AgCu₂Zn₃ (#123), (110) surface plane, 6.0 Å thick layer by DFT-HSE06 (remark: doubtful) → mean density of states in a window of roughly ±0.2 eV centred on EF 0.280 states/eV per atom
TaSnS₄ (#12), 2D sheet, 5 layers thick by mBEEF → mean density of states in a window of roughly ±0.2 eV centred on EF 0.400 states/eV per atom
Mn2IrAl (F-43m) by DFT-r2SCAN → mean density of states in a window of roughly ±0.2 eV centred on EF 0.202 states/eV per atom, average Fermi velocity 7.343 10⁵ m/s, spin polarization near EF 88.56 %, maximum local spin moment 4.012 μ_B
Au₃Al₂ (#166), (0001) surface plane, 10.3 Å thick layer by DFT-PBEsol → mean density of states in a window of roughly ±0.2 eV centred on EF 0.275 states/eV per atom
BaMgAuZn (#160), (11-20) surface plane, 7.0 Å thick layer by r2SCAN+SOC (remark: doubtful) → mean density of states in a window of roughly ±0.2 eV centred on EF 0.601 states/eV per atom
IrPd₃As₈ (#148), (0001) surface plane, 10.4 Å thick layer by MGGAC → mean density of states in a window of roughly ±0.2 eV centred on EF 0.458 states/eV per atom
ZrTi₂WN₂ (#38), (010) surface plane, 10.4 Å thick layer by MS0 → mean density of states in a window of roughly ±0.2 eV centred on EF 0.664 states/eV per atom
SrRhZn (#129), (100) surface plane, 4.5 Å thick layer by AM05 (remark: doubtful) → mean density of states in a window of roughly ±0.2 eV centred on EF 0.579 states/eV per atom
SrNiAgGe (#129), (100) surface plane, 4.0 Å thick layer by vdW-DF3-opt2 → mean density of states in a window of roughly ±0.2 eV centred on EF 0.925 states/eV per atom
CoPt₄Ni (#123), (110) surface plane, 7.7 Å thick layer by DFT-HSE06 → mean density of states in a window of roughly ±0.2 eV centred on EF 0.303 states/eV per atom, spin polarization near EF 15.43 %, maximum local spin moment 2.523 μ_B
TiAl₅ (#65) by BEEF-vdW → mean density of states in a window of roughly ±0.2 eV centred on EF 0.662 states/eV per atom
Nb₅W₄Al (#123), (101) surface plane, 9.5 Å thick layer by DFT-HSE06 → mean density of states in a window of roughly ±0.2 eV centred on EF 0.602 states/eV per atom